- Tl2Cu6Se3S [Cm, monoclinic]: DFT (PBEsol) (remark: doubtful: the cell and its end members may not have kept one structure) energy of mixing from TlCu3Se2 and TlCu3S2 in the C2/m structure 5.406 meV/atom